| crystal | system | theory | elastic strain energy [meV/atom] | average in-plane stress (σ_xx + σ_yy)/2 (tensile > 0) [GPa] |
|---|---|---|---|---|
| hexagonal diamond silicon | (10-10) in-plane biaxial strain of +1.5% | PET-OMat-S (machine-learned potential) | 5.539 | 2.825 |